Within CCSD(T)//ωB97X-D3(BJ), the gas-phase dissociation Si(NH2)2 → Si(NH2) + NH2 (remark: not checked against measurements) is found to have a bond dissociation energy at 0 K of 4.25 eV.